First-principles data

ZrHfTi2O8 in P-1 (+1% biaxial strain in the (001) plane) was studied in DFT (PBE), where its lattice constant a equals 4.830 Å, its lattice constant b equals 5.718 Å, its lattice constant c equals 5.653 Å, its density equals 5.735 g/cm³, its mean distance to the nearest neighbour equals 1.990 Å and its shortest distance from Ti to its first shell of neighbours equals 1.963 Å.
cadmium dichloride in No. 166 was studied in PBE+D3(BJ), where its lattice constant a equals 3.856 Å, its lattice constant c equals 17.57 Å, its density equals 4.034 g/cm³, its mean distance to the nearest neighbour equals 2.652 Å and its shortest distance from Cd to another atom equals 2.652 Å. Experiment gives it a = 3.85, c = 17.46 Å (CdCl2 type) and a density of 4.049 g/cm³ (C19).